Simulation summary

| Compound | System | Method | Remark | Intrinsic-atomic-orbital (IAO) charge of O (ground state) [e] |
|---|---|---|---|---|
| amorphous HfO2 on amorphous InGaZn4O7 | O atom (bonded to 1 O at 1.44 Å and 2 Hf at 2.23 to 2.25 Å; 2.8 Å from the defect's centre; 1.2 Å into the amorphous HfO2 from the interface) at In on Hf's site (charge +1; 0.6 Å into the amorphous HfO2 from the interface) in a stack | DFT-HSE06 | one small model of the interface; includes a wider rearrangement of the stack | -0.44 |
| SiO₂/Si₀.₇₅Ge₀.₂₅(110) stack with the Si₀.₇₅Ge₀.₂₅ coherently strained to silicon | O atom (bonded to 2 Si at 1.61 Å with an angle of 140°; 3.8 Å from the defect's centre; 3.5 Å into the amorphous SiO2 from the interface) at a Si dangling bond (backed by three Si, a centre of the Pb family) with added F (charge 0; 0.3 Å into the Si0.75Ge0.25 from the interface) in a stack | DFT-HSE06 | one small model of the interface | -0.93 |
| SiO₂ film on the Si(001) substrate | added O atom (bonded to 2 Si at 1.59 to 1.68 Å with an angle of 138°; 0.8 Å into the Si from the interface) at a Si dangling bond (backed by three Si, a model of the Pb1 centre) with added O (charge +1; 0.8 Å into the Si from the interface) in a stack | DFT-HSE06 | one small model of the interface; the defect has rebonded away from its first site | -0.85 |
| a-SiO₂/a-InGaZnO₄ stack | O atom (bonded to 1 Ga at 1.84 Å, 1 Zn at 2.16 Å and 2 In at 2.22 to 2.44 Å; 2.8 Å from the defect's centre; 3.8 Å into the amorphous InGaZnO4 from the interface) at interstitial O (charge -2; 3.6 Å into the amorphous InGaZnO4 from the interface) in a stack | DFT-HSE06 | one small model of the interface; includes a wider rearrangement of the stack | -0.91 |